Formula	Case	Method	Remark	Calculated largest eigenvalue gap in the neighborhood of the Fermi level [eV]
double perovskite strontium aluminum niobate	mercury atom occupying an aluminum lattice site, 1/4 substitution	PBEsol	doubtful	1.899